With r2SCAN meta-GGA, we obtain for Ir2Ba2Si2B [C2/m, monoclinic] a dip position in the reflection spectrum of 520 nm and a reflectance at the dip of 34 %.
Calculations on Ga4Cr [Im-3m, cubic] with r2SCAN meta-GGA yield a dip position in the reflection spectrum of 440 nm and a reflectance at the dip of 46 %.
With r2SCAN meta-GGA, we obtain for La4CuGa3 [P4/mmm] a dip position in the reflection spectrum of 630 nm and a reflectance at the dip of 60 %.
Calculations on SnAuAg2S4 [I-42m, tetragonal] with r2SCAN meta-GGA yield a dip position in the reflection spectrum of 480 nm and a reflectance at the dip of 16 %.
Calculations on Ti2VCu [P4/mmm] with r2SCAN meta-GGA yield a dip position in the reflection spectrum of 460 nm and a reflectance at the dip of 45 %.
With r2SCAN meta-GGA, we obtain for Ba2CoCuN [P4/mmm] a dip position in the reflection spectrum of 700 nm and a reflectance at the dip of 33 %.
With r2SCAN meta-GGA, we obtain for Ba2PdPt4Ge3 [P-4m2] a dip position in the reflection spectrum of 560 nm and a reflectance at the dip of 46 %.
Calculations on Al7Ta [Fm-3m, cubic] with r2SCAN meta-GGA yield a dip position in the reflection spectrum of 420 nm and a reflectance at the dip of 60 %.
Calculations on Au3Pd4Sc [I4/mmm, tetragonal] with r2SCAN meta-GGA yield a dip position in the reflection spectrum of 560 nm and a reflectance at the dip of 58 %.
Calculations on Rh4ZrMg2Ge [P4/mmm, tetragonal] with r2SCAN meta-GGA yield a dip position in the reflection spectrum of 690 nm and a reflectance at the dip of 50 %.
With r2SCAN meta-GGA, we obtain for BiIrY [P-62m, hexagonal] a dip position in the reflection spectrum of 550 nm and a reflectance at the dip of 40 %.
Calculations on RhZr2Hf [P4/mmm, tetragonal] with r2SCAN meta-GGA yield a dip position in the reflection spectrum of 390 nm and a reflectance at the dip of 43 %.